Simulation summary

PBEsol on r2SCAN+rVV10 geometries run on unsupported 5-cation-layer HfO2 (-111) slab cleaved from the monoclinic P21/c phase, with 4 NH in place of 4 O per face in a 44 Å² surface unit cell (remark: not checked against measurements) finished: surface energy (mean of both faces, relative to the crystal and free NH3 and H2O at 0 K) = 2.7 J/m², energy relative to the bulk monoclinic (P21/c) phase and free NH3 and H2O at 0 K = 732.1 meV per cation, energy change from the bare film (per O replaced by NH, taking up NH3 and giving off H2O, negative if favorable) = 1.029 eV
r2SCAN+rVV10 run on freestanding Hf0.5Zr0.5O2 membrane with (110) faces and 8 cation layers, derived from the polar oIII polymorph (Pca2_1), polarization along c, alternating Hf/Zr cation planes, biaxially strained by +3%, bare surfaces (remark: not checked against measurements) finished: surface energy (mean of both faces, relative to the equally strained crystal) = 1.8 J/m², energy relative to the bulk monoclinic (P21/c) phase without strain = 664.8 meV per cation, energy of the equally strained crystal that it was cut from relative to the bulk monoclinic (P21/c) phase without strain = 116.9 meV per cation, magnitude of the difference between its faces' vacuum levels = 0.00 eV
r2SCAN on r2SCAN+rVV10 geometries run on a free-standing (-101) film of 8 cation layers cut from monoclinic (P21/c) ZrO2, with 3 NH3 taken up on each face per 35 Å² cell (remark: not checked against measurements) finished: surface energy (mean of both faces, relative to the crystal and free NH3 at 0 K) = 0.3 J/m², energy relative to the bulk monoclinic (P21/c) phase and free NH3 at 0 K = 81.5 meV per cation, energy change from the bare film (per NH3 taken up, negative if favorable) = -0.861 eV